According to r²SCAN, SeSi2 in Ama2 has a theoretical smallest direct band-gap energy E_g,dir of 0.46 eV.

According to r²SCAN+rVV10, AgBF4 in Pnma has a formation energy of -2.54 eV/atom.

According to HSE06, Mn2O6Pb in P-31m has a formation energy of -1.36 eV/atom.

At the r²SCAN level, MoReV2 in Fm-3m shows a magnetization M of 0.00 Bohr magnetons per atom.